Computed values

## bond scission of adsorbed HCOOH that gives HCOO* and H* on molybdenum (111)
RPBE//rev-vdW-DF2 results
remark: not checked against measurements
energy change of the surface reaction, each species adsorbed on its own: -1.08 eV

## reaction RuO(tmm)* → RuO* + tmm* on Ru(10-15), tmm: trimethylenemethane
optB88-vdW//rev-vdW-DF2 results
remark: this method puts whole depositions too far uphill
energy change of the surface reaction, each species adsorbed on its own: -0.11 eV

## OH-terminated amorphous SiO2 (4.1 OH nm⁻²), reaction O-H* + HfCpCl3 → O-HfCl3* + CpH (HfCpCl3 = trichloro(cyclopentadienyl)hafnium) at a full inhibitor layer of bis(dimethylamino)dimethylsilane (bound by SiMe2(NMe2)2 + H* → SiC4H12N* + C2H7N; 2.1 per nm²), lateral cell area: 1.45 nm²
r2SCAN+rVV10 results
remark: not checked against measurements; one patch of a glass that a learned potential made; the slab has a lower form
reaction energy to the adsorbed products, relative to the separated reactants: 0.21 eV